First-principles data

Within PET-OMat-S (machine-learned potential), NbV2WSi8 [Pmmm] is found to have a bulk modulus K of 175 GPa.